Simulation summary

4H-silicon carbide (P6₃mc, hexagonal), substitutional Mg on the Si site complexed with a C vacancy defect, 4H polytype, charge +1, spin 1/2, on the hexagonal site of Si and the quasi-cubic site of C, about C1 symmetry, nucleus: C with 4 Si at 1.88 to 1.89 Å, 2.91 Å from the atom with the most spin, the highest in isotropic coupling's size of 3 such | r2SCAN on HSE06 geometries | net spin on the atom (in its Voronoi cell) 0.055 electrons
diamond cubic silicon (Fd3̄m, cubic), Tc interstitial, charge -1, spin 1, about Td symmetry, nucleus: Si with 4 Si at 2.35 to 2.36 Å, 4.49 Å from the atom with the most spin, mean of 12 alike | PBEsol on HSE06 geometries (remark: sensitive to the k-mesh) | net spin on the atom (in its Voronoi cell) 0.013 electrons
α-quartz silicon dioxide (P3₂21, trigonal), substitutional Mg on the Si site complexed with a H interstitial, charge 0, spin 1/2, about C1 symmetry, nucleus: Si with 4 O at 1.61 to 1.62 Å, 3.81 Å from the atom with the most spin | PBEsol on HSE06 geometries | net spin on the atom (in its Voronoi cell) 0.000 electrons
monoclinic hafnia (P2₁/c, monoclinic), substitutional Al on the Hf site complexed with a H interstitial, charge -1, spin 1/2, about C1 symmetry, nucleus: Hf with 7 O at 2.07 to 2.23 Å, 3.26 Å from the atom with the most spin | r2SCAN on HSE06 geometries (remark: this charge is never the stable one) | net spin on the atom (in its Voronoi cell) 0.137 electrons
beta-silicon nitride, substitutional Ti on the Si site complexed with a N vacancy defect, charge -2, spin 1/2, on the N site with 3 Si at a mean 1.74 Å, about Cs symmetry, nucleus: Si with 3 N at 1.78 to 1.81 Å, 2.57 Å from the atom with the most spin, mean of 2 alike | HSE06 | net spin on the atom (in its Voronoi cell) 0.022 electrons | net s spin on the atom (in its PAW sphere) -0.008 electrons | net p spin on the atom (in its PAW sphere) -0.003 electrons | net d spin on the atom (in its PAW sphere) 0.004 electrons